formula	space group	system	method	remark	A$_{iso}$(¹⁸¹Ta) [MHz]
HfO2	Pca21	Al on Hf's site next to Ta on Hf's site, charge +1, spin 1/2, about C1 symmetry, nucleus: Ta with 7 O at 1.93 to 2.26 Å, part of the defect, 4.19 Å from the atom with the most spin	DD-PBE0 on HSE06 geometries	transition-metal guests' couplings missed their lab check; the PAW potential made test molecules' isotropic parts too large; the electron may be partly the host's own; the isotropic part lacks core polarization	-0.10